| Compound | Space group | Theory | Result |
|---|---|---|---|
| MgPdPt3 | P2_1/m | r2SCAN meta-GGA | unscreened Drude plasma energy 2.92 eV; lowest bare plasma energy over all polarisations 2.71 eV; energy of the lowest plasmon mode 22.80 eV; quasi-static Q_LSPR (−ε1/ε2) at 633 nm 0.26; solar-weighted absorptance of an optically thick sample 35 %; visible transmittance T_vis at a film thickness of 10 nm 16 % |
| BaRuSbO6 | P312 | r²SCAN shifted to the HSE06 gap | refractive index at 589 nm (E ⊥ c) 2.25; refractive index n in the crystallographic c direction at λ = 589 nm 2.06 |
| In | I4_1/acd | r2SCAN meta-GGA | ΔHf 0.03 eV per atom |
| BaZnP2O7 | P-1 | r2SCAN meta-GGA | average volume of barium atoms by Bader partitioning 23.6 Å3; average volume of zinc atoms by Bader partitioning 10.1 Å3; average volume of phosphorus atoms by Bader partitioning 2.8 Å3; average volume of oxygen atoms by Bader partitioning 15.0 Å3 |